First-principles data

Calculations on WPtCu (space group P4/nmm) (under biaxial strain of +1% in the (110) plane) with PBEsol yield a frequency of the lowest Γ-point optical mode (negative values denote imaginary frequencies) of 52.31 cm^-1.

With r²SCAN+SOC, we obtain for Pd2MgCu3 (space group P4/mmm) (on the lattice of Pd2AgCu3) an electronic density of states near the Fermi level (within about 0.2 eV) of 0.323 states/eV per atom.